Simulation summary

Within DFT (LDA), Ge2SiN4 in Pm (+2% uniaxial strain along [010]) (remark: doubtful) is found to have a hole eff. mass (directional harmonic avg.) of 1.214 m_e and an E_strain of 5.754 meV atom⁻¹.
Within DFT-PBEsol, Cu3Au-type ScPt3 is found to have a density of states within about 0.2 eV of the Fermi energy of 0.704 states/eV per atom, a mean carrier speed at the Fermi energy of 3.815 10⁵ m/s, a G_H of 107.4 GPa, a Hill Young's modulus E_H of 278.8 GPa, a second-order elastic constant C11 of 331.2 GPa and a second-order elastic constant C12 of 178.7 GPa.